Computed values

zinc-blende GaSb (space group F-43m), P on Sb's site, neutral
functional: DFT (PBEsol)
remark: the host's gap nearly or wholly closes in this functional
radial force constant kr between P and each of its 4 nearest Ga neighbours: 4.6 eV/Å²